GGA-PBEsol run on tetragonal AlTa4Si (I422, #97) finished: lowest optical phonon at the zone centre (negative if imaginary) = 98.27 cm⁻¹
rVV10 run on monoclinic Cu2Sb2S5 (C2/m, #12) finished: lowest optical phonon at the zone centre (negative if imaginary) = 40.94 cm⁻¹
GGA-PBEsol run on tetragonal PdSr2 (I4/mcm, #140) finished: lowest optical phonon at the zone centre (negative if imaginary) = -34.01 cm⁻¹
PET-MAD-S 1.6 (machine-learned potential) run on trigonal Hf3ZrC2Sn2 (P3m1, #156) finished: lowest optical phonon at the zone centre (negative if imaginary) = 55.15 cm⁻¹
PET-OMat-S (machine-learned potential) run on trigonal NbZrCAs (P-3m1, #164) finished: lowest optical phonon at the zone centre (negative if imaginary) = 101.8 cm⁻¹
MACE-MPA-0 (machine-learned potential) run on BeZnTe2 (Cm) finished: lowest optical phonon at the zone centre (negative if imaginary) = 46.21 cm⁻¹
GGA-PBEsol run on orthorhombic Al2PdFe2B2 (Cmmm, #65) finished: lowest optical phonon at the zone centre (negative if imaginary) = 95.52 cm⁻¹
GGA-PBEsol run on Hf5C4N (I4/m) finished: lowest optical phonon at the zone centre (negative if imaginary) = 151.7 cm⁻¹